Simulation summary

## CaTi(BO₃)₂ (space group R3̄, no. 148)
HSE06 results
volume: 10.5 Å³ per atom

## Pd2InTe (space group P-6m2)
r2SCAN results
volume: 20.7 Å³ per atom

## TiVGeC (space group P3̄m1, no. 164)
r2SCAN results
volume: 12.5 Å³ per atom

## Si₂S (space group Cmcm, no. 63)
r²SCAN+D4 results
volume: 21.3 Å³ per atom